- cobalt scandium telluride (CoScTe) in F-43m: strained cells' levels (r2SCAN, without spin-orbit coupling) DP constant for holes 2.2 eV
- CuPt-ordered GaAs0.5P0.5: HSE06+D3 (remark: without LO-TO splitting) highest phonon wavenumber at q = 0 (without LO–TO splitting) 375 cm⁻¹